First-principles data

HSE06 run on Ba-Mg-Bi compound BaMg2Bi2 (P-3m1), (0001)-oriented surface, top layer a half layer of Ba, then Bi, from the bulk band edges (remark: The ionisation energy lies outside the usual range, so it may be wrong) finished: ionisation energy = 1.8 eV